DFT results

1. monoclinic hafnium(IV) oxide, vacancy–H defect pair (V_{O}–Hᵢ), charge -2, spin 1/2, on the O site with 4 Hf at a mean 2.20 Å, about C1 symmetry, nucleus: Hf with 6 O at 2.09 to 2.27 Å, with the most spin: DD-PBE0 on HSE06 geometries net spin on the atom (in its Voronoi cell) 0.243 electrons